tetragonal MgZnSe₂ in P4̄m2, tungsten atom occupying a zinc lattice site, alloy with an ordered atomic arrangement; r2SCAN+rVV10 with HSE06 band edges; highest stable charge: 2 e; lowest stable charge: -1 e
amorphous In-Ga oxide (In:Ga = 1:5), Ga atom (bonded to 4 O; 2.31 Å from the defect) at interstitial H (charge -1; as a hydroxyl; nearest metals Ga at 2.2 Å, Ga at 2.3 Å, In at 2.7 Å, Ga at 3.3 Å and Ga at 3.6 Å); r²SCAN (remark: such values missed their lab check; a learned potential made the glass; the structure isn't a minimum in HSE06; it may ionize in a larger cell; metals trap two of the electrons, and in HSE06 such forms are almost never as stable as charge +1); quadrupole coupling C_Q of ⁷¹Ga: -18.6 MHz; field-gradient asymmetry η: 0.61
Zr adatom on a free-standing 1H-MoSe₂ monolayer containing a single top-layer Se vacancy, in its adsorbed configuration, reached from the upper face; r2SCAN+rVV10 (remark: this method missed its lab check); height above the sheet's mid-plane: 2.00 Å
A-type La₂O₃, oxygen-silicon pair (Oᵢ–Si_La), charge 0, spin 1/2, about C1 symmetry, nucleus: La with 7 O at 2.37 to 2.72 Å, 2.49 Å from the atom with the most spin; r2SCAN on HSE06 geometries (remark: this charge is never the stable one); net spin on the atom (in its Voronoi cell): 0.019 electrons
tetragonal Ru₂Al₃ in I4/mmm, cobalt diffusion by exchange with a vacancy, substituting for Ru, as a complex with a vacant Ru site; RPBE on r2SCAN geometries (remark: not checked against measurements); solute-vacancy binding energy (positive if they attract): 0.09 eV
orthorhombic Mo₂C in Pbcn, cadmium atom occupying a carbon lattice site; r²SCAN; Bader charge of Cd: -0.26 e; magnetic moment of Cd: 0 μB; relaxation volume: 16.2 Å³; shortest Cd-Mo distance: 2.46 Å; shortest Cd-C distance: 2.75 Å
cubic Nb₃Al in Pm3̄n, free-standing 1.01 nm thick (110) film, 11-atomic-layer slab, both surfaces Nb-terminated, unrelaxed spacing of 0.92 Å to the subsurface Al layer, T = 300 K, transport along [11̄0]; PBEsol + non-self-consistent spin-orbit coupling on rescaled r2SCAN geometries (remark: not checked against measurements; functionals differ widely on its moments); ballistic conductance per width: 8.20 G₀/nm; ballistic conductance per cross-sectional area: 0.633 ×10¹⁵ S/m²; ratio to the bulk's ballistic conductance per area: 0.676; ratio to the bulk's conductivity (at the same constant relaxation time): 0.519
the product complex of the gas-phase protolysis ZrF3I + HI → ZrF2I2 + HF, singlet; ωB97M-V//ωB97X-D3(BJ) (remark: not checked against measurements); enthalpy at 298 K relative to the separated reactants: 8.8 kJ/mol